## interstitial O atom close to the interface of amorphous Al₂O₃ with single-layer MoS₂, in a-Al₂O₃ 2.1 Å from interface 1, nearest neighbours 1 Al + 1 O when q = +2, 2 Al + 1 H when q = -2
HISS results
remark: one site in one model; a metastable level in HSE06; includes a wider rearrangement of the stack; not converged with the cell's size; an unsure charge correction; its depth differs with its charge; the same calculation in HSE06 missed its lab check
transition level above valence band of monolayer MoS2 (+2/+1): 1.22 eV

## near-interface V_O, amorphous SiO₂ on 1L MoS₂, a-SiO₂ side of interface 1, d = 1.8 Å
HISS results
remark: one site in one model; a metastable level in HSE06; includes a wider rearrangement of the stack; the same calculation in HSE06 missed its lab check
transition level above valence band of monolayer MoS2 (+2/+1): 1.18 eV

## S_O substitutional defect near the interface of amorphous HfO₂ on 1L MoS₂, z = 5.5 Å into a-HfO₂ (z = 0 at interface 2), bonding neighbors: 3 Hf
r2SCAN+rVV10 results
remark: one site in one model; a metastable level in HSE06; not converged with the cell's size; its depth differs with its charge; the same calculation in HSE06 missed its lab check
transition level above valence band of monolayer MoS2 (+4/+3): 1.02 eV
transition level above valence band of monolayer MoS2 (+3/+2): 0.56 eV